Task: estimate the DFT-r2SCAN result for Pt substituting for Ge at the 90° Shockley partial in Ge (germanium) (Fd$\bar{3}$m) (Burgers vector 1/6⟨112⟩, line along ⟨110⟩, glide plane (111), core structure: glide set, with the single-period reconstruction, one defect per 16.1 Å of line).
Answer: nearest-neighbor distance of Pt at the dislocation core, charge state 0 2.39 Å, net atomic charge of Pt at the dislocation core from Löwdin population analysis, charge state 0 0.38 e, distance r from the core center, most stable site, charge state 0 1.0 Å and ΔV/V (Voronoi) of its most favorable site in the clean core (q = 0) 0.8 %